DFT results

## cubic LiBr (100) deposited on cubic SrN<sub>2</sub>O<sub>6</sub> (100)
r²SCAN+rVV10 results
interfacial work of separation: 0.252 J/m2
shortest interatomic distance across the interface: 2.03 angstrom
interface dipole potential step ΔV: -0.294 eV

## cubic NaCl (110) deposited on chalcopyrite AgGaTe<sub>2</sub> (101)
r²SCAN+rVV10 results
interfacial work of separation: 0.196 J/m2
shortest interatomic distance across the interface: 2.81 angstrom
interface dipole potential step ΔV: -0.397 eV

## antifluorite Na<sub>2</sub>O (110) deposited on orthorhombic BaSiN<sub>2</sub> (010)
r²SCAN+rVV10 results
interfacial work of separation: 0.737 J/m2
shortest interatomic distance across the interface: 2.62 angstrom
interface dipole potential step ΔV: 0.880 eV

## rhombohedral BiI<sub>3</sub> (0001) deposited on rhombohedral SnSb<sub>2</sub>Te<sub>4</sub> (0001)
r²SCAN+rVV10 results
interfacial work of separation: 0.244 J/m2
shortest interatomic distance across the interface: 4.09 angstrom
interface dipole potential step ΔV: -0.0310 eV

## fcc Ag (100) deposited on cubic TiN (100)
r²SCAN+rVV10 results
interfacial work of separation: 1.59 J/m2
shortest interatomic distance across the interface: 2.37 angstrom
ΔΦ (Ag relative to TiN): 1.42 eV

## V(110) on MgF2(101) (rutile structure)
r²SCAN+rVV10 results
remark: this method failed a lab check: a work of adhesion's change between two substrates
interfacial work of separation: 1.11 J/m2
W<sub>ad</sub> (capped at 2γ_metal): 1.11 J/m2
Young contact angle θ<sub>Y</sub>: 128 °

## trigonal ZrSe<sub>2</sub> (0001) deposited on c-BN (110)
r²SCAN+rVV10 results
interfacial work of separation: 0.315 J/m2
shortest interatomic distance across the interface: 3.28 angstrom
interface dipole potential step ΔV: 0.127 eV

## orthorhombic Pd<sub>3</sub>S (001) deposited on cubic BeS (110)
r²SCAN+rVV10 results
remark: this method failed a lab check: work of separation
interfacial work of separation: 0.841 J/m2

## cubic CsCl (110) deposited on tetragonal AlInAs<sub>2</sub> (112) [zincblende (110)]
r²SCAN+rVV10 results
interfacial work of separation: 0.387 J/m2
shortest interatomic distance across the interface: 2.30 angstrom
interface dipole potential step ΔV: -2.77 eV

## hexagonal GaN (11-20) deposited on orthorhombic InVO<sub>4</sub> (011)
r²SCAN+rVV10 results
interfacial work of separation: 1.16 J/m2
shortest interatomic distance across the interface: 1.88 angstrom
interface dipole potential step ΔV: -0.547 eV

## hexagonal NbAu<sub>2</sub> (10-11) deposited on orthorhombic AlGaN<sub>2</sub> (010) [wurtzite (10-10)]
r²SCAN+rVV10 results
remark: this method failed a lab check: work of separation
interfacial work of separation: 2.64 J/m2

## monoclinic SrSiO<sub>3</sub> (10-1) deposited on monoclinic Ba<sub>3</sub>As<sub>14</sub> (001)
r²SCAN+rVV10 results
interfacial work of separation: 0.356 J/m2
shortest interatomic distance across the interface: 2.60 angstrom
interface dipole potential step ΔV: -0.669 eV